Simulation summary

1. VCo<sub>2</sub>Cu [#225]: DFT-r2SCAN crystallographic density D<sub>x</sub> 8.46 g cm⁻³, crystal binding energy relative to isolated atoms 4.52 eV/atom, density of states at the Fermi level 0.566 per eV per atom